DFT-r2SCAN run on ZrNb4Mn5 (space group P4/mmm) finished: V/N = 15.4 Å^3/atom